Calculations on a (11-20)-oriented surface of Al4AgNi3 (R3m) (6.8-Å-thick slab) with DFT (r2SCAN) (remark: doubtful) yield a surface energy of 1.25 J/m². With PBEsol+DMFT, we obtain for neutral antisite indium on the titanium sublattice in InIr2Ti (I4/mmm) (32-atom supercell) a largest lasting moment of a d shell in the paramagnet of 0.041 μB and a largest instantaneous moment of a d shell of 1.514 μB. Calculations on RbKAgP (P21/m) with hybrid DFT (HSE06) yield a computed widest gap near the Fermi level of 1.825 eV and a computed gap between filled and empty levels of 1.825 eV. With DFT (r2SCAN), we obtain for Mn substituting for Mo in alpha-MoO3 (Pnma) (25% Mn) a net spin moment of the cell of 1 μB and a largest spin moment on one atom of 0.854 μB. With DFT (PBEsol), we obtain for BaCs2I4 (C2/m) a lowest optical phonon at the zone centre (negative if imaginary) of 29.64 cm⁻¹. With DFT (PBEsol), we obtain for Bi4La3Ca (Pm-3m) a density of states within about 0.4 eV of the Fermi level of 0.707 states/eV per atom. With DFT (PBEsol), we obtain for Mg3Ga (R-3m) a density of states within about 0.4 eV of the Fermi level of 0.371 states/eV per atom, a shear modulus (Hill average) of 21.63 GPa, a Young's modulus (Hill average) of 55.83 GPa, an elastic constant C11 of 75.62 GPa, an elastic constant C12 of 30.54 GPa and an elastic constant C13 of 27.23 GPa. With vdW-DF2, we obtain for W3Si5C8 (Cm) a density of states within about 0.4 eV of the Fermi level of 0.221 states/eV per atom. Calculations on a neutral missing magnesium atom (4-fold site) in Ag4YMg6 (P-6m2) (33-atom host supercell, chemical potentials taken from the elemental phases) with hybrid DFT (HSE06) (remark: doubtful: it includes the strain energy of another functional's geometry) yield a formation energy of 0.94 eV. With DFT (r2SCAN), we obtain for silver at the palladium position (5-fold site) in Sn4ZnPd3La2 (C222) (site fraction 1/9) a substitution energy of 1.23 eV. Calculations on N substituting for O in Ba2YbNbO6 (Fm-3m) (1 in 18) with DFT (r2SCAN) (remark: 4f levels left out; 4f moments left out) yield a net spin moment of the cell of 1.001 μB and a largest spin moment on one atom of 0.560 μB. Calculations on a sheet of PdCuBr6 (C2/m) (1 layer) with HSE06+D3(BJ) yield an ionization energy of 7.10 eV.